DFT results

In₂S in Cmcm, No. 63 by HSE → density of states within about 0.2 eV of the Fermi level 0.150 states/eV per atom
TiTa₂Ru in F4̄3m, No. 216, under 9 GPa by HSE → density of states within about 0.2 eV of the Fermi level 0.869 states/eV per atom, mean Fermi velocity 5.006 10⁵ m/s